La2Ag4Zn3In (Amm2)
functional: r2SCAN meta-GGA
remark: doubtful: the cell and its end members may not have kept one structure
ΔH_mix relative to LaAg2Zn2 (I4/mmm) and LaAg2In2 (I4/mmm): 6.448 meV/atom

LaAg2ZnIn (Cmcm)
functional: DFT (PBEsol)
remark: doubtful: the cell and its end members may not have kept one structure
ΔH_mix relative to LaAg2Zn2 (I4/mmm) and LaAg2In2 (I4/mmm): 2.798 meV/atom